DFT results

PtSeTe (space group C2/m, monoclinic) by TM => mean density of states in a window of roughly ±0.4 eV centred on EF 0.338 states/eV per atom
CaMgGe (100) surface (space group Pnma, orthorhombic), 7.4 Å thin film by LDA (remark: doubtful) => work function Φ 1.62 eV
Pt2AgSe4 (space group P2/m, monoclinic), bromine substitutional on selenium (next to 1 Ag and 3 Pt), 1 out of 16 by r2SCAN => substitution energy 0.82 eV
ScTa2VRu4 (space group P4/mmm, tetragonal) by r2SCAN => average volume per atom 15.3 Å3/atom